rev-vdW-DF2 predicts that I substituting for one Sc atom at a depth of 4.8 Å in Sc-terminated ScSi(010) (c < a < b setting) (remark: run without spin, though it may be magnetic; metastable, as a structure with a displaced host atom lies lower) has a vertical offset of I above the highest atoms of the clean substrate of -4.03 Å, an I displacement from the ideal lattice site of 0.80 Å, a d_min(I–Si) of 2.61 Å, a d_min(I–Sc) of 3.01 Å, a Bader charge on I of -0.64 e and a largest shift in a host atom's position of 0.66 Å.